crystal; space group; case; theory; remark; result
Ni₂Zn₃Zr(101) surface; Imm2, orthorhombic; -; RPBE; on the Ni2Zn side of (101), next to Ni and Zr; "DFT-RPBE N₂ dissociation barrier starting from the gas-phase molecule 1.23 eV; RPBE transition-state energy for N₂ dissociation 1.23 eV"
CoMgSi(101) surface; Pnma, orthorhombic; -; RPBE; on (101), next to Co, Mg and Si; "DFT-RPBE N₂ dissociation barrier starting from the gas-phase molecule 1.53 eV; activation barrier E_a for N₂(ads) dissociation calculated with the RPBE functional 1.98 eV; RPBE transition-state energy for N₂ dissociation 1.53 eV; final-state energy E_FS for N₂ dissociation (adjacent fragments, RPBE) 0.91 eV"
Al₈Si(301) surface; I4/mmm, tetragonal; -; RPBE; on (301), next to Al; "DFT-RPBE N₂ dissociation barrier starting from the gas-phase molecule 1.45 eV; final-state energy E_FS for N₂ dissociation (adjacent fragments, RPBE) -1.88 eV"
GeSi₄Th₂Y(010) surface; Cmcm, orthorhombic; -; RPBE; on (010), next to Ge and Y; DFT-RPBE N₂ dissociation barrier starting from the gas-phase molecule 1.65 eV
Rh₃Sc₄Sn(001) surface; P4/mmm, tetragonal; -; RPBE; on the Sc side of (001), with the saddle 1.31 eV below the gas; DFT-RPBE N₂ dissociation barrier starting from the gas-phase molecule 0.00 eV
ZrNb7In20; Pmm2; (113) surface; RPBE; on the first side of (113), next to In and Nb; "DFT-RPBE N₂ dissociation barrier starting from the gas-phase molecule 1.18 eV; activation barrier E_a for N₂(ads) dissociation calculated with the RPBE functional 1.68 eV; RPBE transition-state energy for N₂ dissociation 1.18 eV; final-state energy E_FS for N₂ dissociation (adjacent fragments, RPBE) -0.43 eV"
CoRe₃(101̄0) surface; P6₃/mmc, hexagonal; -; RPBE; on (10−10), nearest to Re; DFT-RPBE N₂ dissociation barrier starting from the gas-phase molecule 0.51 eV
Ta2WB2; Pmmn; (001) surface; RPBE; on (001), nearest to Ta; DFT-RPBE N₂ dissociation barrier starting from the gas-phase molecule 0.01 eV
GeNi₄Sc(110) surface; Cmmm, orthorhombic; -; RPBE; on the ScNi side of (110), nearest to Ni; "DFT-RPBE N₂ dissociation barrier starting from the gas-phase molecule 0.21 eV; activation barrier E_a for N₂(ads) dissociation calculated with the RPBE functional 1.54 eV; RPBE transition-state energy for N₂ dissociation 0.21 eV; final-state energy E_FS for N₂ dissociation (adjacent fragments, RPBE) -1.45 eV"
AlNd₂Rh₂(100) surface; C2/c, monoclinic; -; RPBE; on (100), next to Al, Nd and Rh; "DFT-RPBE N₂ dissociation barrier starting from the gas-phase molecule 0.12 eV; activation barrier E_a for N₂(ads) dissociation calculated with the RPBE functional 0.48 eV"
NiTbZn(101) surface; Pnma, orthorhombic; -; RPBE; on (101), next to Ni, Tb and Zn; "DFT-RPBE N₂ dissociation barrier starting from the gas-phase molecule 0.39 eV; activation barrier E_a for N₂(ads) dissociation calculated with the RPBE functional 0.77 eV; RPBE transition-state energy for N₂ dissociation 0.39 eV; final-state energy E_FS for N₂ dissociation (adjacent fragments, RPBE) -1.22 eV"
Cu₂LaNiSr(010) surface; Cmcm, orthorhombic; -; RPBE; on (010), next to La, Ni and Sr; "DFT-RPBE N₂ dissociation barrier starting from the gas-phase molecule 0.14 eV; activation barrier E_a for N₂(ads) dissociation calculated with the RPBE functional 0.96 eV; RPBE transition-state energy for N₂ dissociation 0.14 eV"
CoCrP(112̄1) surface; P6̄2m, hexagonal; -; RPBE; on the CrP side of (11−21), next to Co and Cr; DFT-RPBE N₂ dissociation barrier starting from the gas-phase molecule 1.86 eV
B₂Ta₂Tc(201) surface; P4/mbm, tetragonal; -; RPBE; on (201), next to B, Ta and Tc; "DFT-RPBE N₂ dissociation barrier starting from the gas-phase molecule 0.72 eV; final-state energy E_FS for N₂ dissociation (adjacent fragments, RPBE) -1.73 eV"
B₂OsV₂(001) surface; Pmmn, orthorhombic; -; RPBE; on (001), next to Os; "DFT-RPBE N₂ dissociation barrier starting from the gas-phase molecule 0.02 eV; activation barrier E_a for N₂(ads) dissociation calculated with the RPBE functional 0.88 eV; RPBE transition-state energy for N₂ dissociation 0.02 eV; final-state energy E_FS for N₂ dissociation (adjacent fragments, RPBE) -0.96 eV"
Mo3P; I-42m; (110) surface; RPBE; on (110), next to Mo; "DFT-RPBE N₂ dissociation barrier starting from the gas-phase molecule 1.65 eV; activation barrier E_a for N₂(ads) dissociation calculated with the RPBE functional 2.16 eV; RPBE transition-state energy for N₂ dissociation 1.65 eV; final-state energy E_FS for N₂ dissociation (adjacent fragments, RPBE) 0.15 eV"